First-principles data

Ag3AuSe2 (space group #167) was studied in MS-B86bl, where its CBM effective mass equals 0.19 m_e. PtAg5 (space group #123) was studied in r²SCAN, where its phonon-limited basal-plane resistivity at 300 K equals 2.763 μΩ·cm, its e-ph resistivity at 300 K (I ∥ c) equals 3.304 μΩ·cm, its dimensionless electron–phonon coupling λ_el-ph equals 0.154 and its electron MFP at 300 K equals 37.00 nm. SrYGa4 (space group #216) was studied in SevenNet-l3i5 (machine-learned potential), where its Poisson's ratio (Hill) equals 0.372, its polycrystalline longitudinal sound velocity equals 3.709 km/s, its shear sound speed (polycrystalline) equals 1.673 km/s and its elastic Debye temperature θ_D equals 201.2 K. Within r²SCAN+SOC, KTlCu4Nb2S8 (space group #6) is found to have a cell volume per atom of 23.5 Å³/atom. TiPtAg (space group #107) was studied in PBEsol (remark: without LO-TO splitting), where its highest Γ-point phonon frequency equals 245 cm⁻¹. Within HSE06, PdCuSb2 (space group #164) is found to have a cell volume per atom of 20.1 Å³/atom. ordered Ga0.25Al0.75As0.25Sb0.75 (space group #156) was studied in PET-OMAD-S (machine-learned potential), where its elastic stiffness constant C44 equals 24.79 GPa, its Poisson's ratio (Hill) equals 0.271, its empirically estimated Vickers hardness equals 4.314 GPa, its polycrystalline longitudinal sound velocity equals 4.518 km/s, its shear sound speed (polycrystalline) equals 2.532 km/s and its elastic Debye temperature θ_D equals 277.9 K. Rh2AlSi2 (space group #164) (in the unit cell of Ni2AlSi2) was studied in HSE06 (remark: without LO-TO splitting), where its highest Γ-point phonon frequency equals 505 cm⁻¹. ordered In0.6Al0.4Sb (space group #44) was studied in r²SCAN, where its cell volume per atom equals 32.7 Å³/atom. CaPbSeO6 (space group #149) was studied in evGW0@PBEsol, where its computed band-gap energy equals 3.33 eV. Within HSE06, Ag2CdSiSSe3 (space group #8) is found to have a computed band-gap energy of 1.50 eV. Within v2-sregTM, Sc4InN2S (space group P-6m2) (on the lattice of Sc4InC2S) is found to have a computed band-gap energy of 0.00 eV.